First-principles data

compound & case & functional & remark & result \\
\hline
Sb(0001) on Mo2C(110) (ζ-Fe2N structure) & - & r2SCAN+rVV10 & - & work of separation 2.15 J/m²; contact angle 0 degrees; spacing 1.69 Å \\
substitutional Ge on the Si site at the Er$_3$Si$_5$(11-21)/Si(001) interface & 1.69×10¹⁴ per cm² & r²SCAN & an idealized interface; this method failed its lab check & energy relative to the main interface site (in place of Si, in the interior of Er3Si5) 0.19 eV \\
InAs$_{0.0625}$P$_{0.9375}$/In$_{0.875}$Al$_{0.125}$As heterojunction on a (110) InAs$_{0.0625}$P$_{0.9375}$ substrate & - & HSE06 + SOC & - & electron barrier from the first layer into the second -0.192 eV; hole barrier from the first layer into the second -0.490 eV; theoretical first layer's gap 1.304 eV; theoretical second layer's gap 0.622 eV \\
R-3m BaGeF6(11-20) on P-3m1 Ge2As2Te5(0001) & - & r2SCAN+rVV10 with HSE06 band edges & - & valence offset (film less substrate) -5.88 eV; conduction offset (film less substrate) 2.23 eV \\